{"compound": "amorphous multicomponent oxide with In, Ga and Zn cations in a mole ratio of 1:1:4", "system": "H atom (neighbours Zn at 1.62 Å (which has 3 O), Zn at 1.80 Å (3 O), Zn at 2.23 Å (4 O); nearest O at 2.46 and 2.82 Å) at an O vacancy holding one H (charge -1; as H on metal; the missing O was bonded to 1 In and 3 Zn; nearest metals Zn at 1.6 Å, Zn at 1.8 Å, In at 2.0 Å, Zn at 2.1 Å and Zn at 3.5 Å)", "method": "r2SCAN", "remark": "such values missed their lab check, which had only other elements; a learned potential made the glass; it may ionize in a larger cell; metals trap two of the electrons, and in HSE06 such forms are almost never as stable as charge +1", "²H quadrupolar coupling constant (C_Q) [MHz]": 0.054, "asymmetry ηQ of the quadrupole coupling tensor": 0.62}